Simulation summary

the reaction Al(C2H5)3* + CuCl* → Al(C2H5)3Cl* + Cu* on Al/Cu-terminated θ-CuAl2(101) was studied in harmonic transition-state theory on RPBE//rev-vdW-DF2 (remark: the path's real top is probably higher; only an estimate, as no saddle converged), where its log₁₀(k_1/s⁻¹), forward step, per site with θ = 1 for each adsorbed reactant, T = 200 °C equals 2.4, its log₁₀(k_1/s⁻¹), forward step, per site with θ = 1 for each adsorbed reactant, T = 300 °C equals 4.1, its log₁₀(k_1/s⁻¹), forward step, per site with θ = 1 for each adsorbed reactant, T = 400 °C equals 5.3 and its log10 of the reverse reaction rate per site in s⁻¹ at unit coverages and 300 °C equals 3.5.

Within harmonic transition-state theory on optB88-vdW//rev-vdW-DF2, the reaction IrO(EtCp)* → IrO* + (EtCp)* on Ir(211) (remark: the same calculation in rev-vdW-DF2 missed its lab check on barriers; an adsorbate's ring lies on the surface, and has nearly left its metal; no saddle, as the path falls straight to the products) is found to have a log10 of the rate constant of the forward reaction in s⁻¹ at 200 °C of 11.7, a log10 of the rate constant of the forward reaction in s⁻¹ at 300 °C of 11.8 and a log10 of the rate constant of the forward reaction in s⁻¹ at 400 °C of 11.9.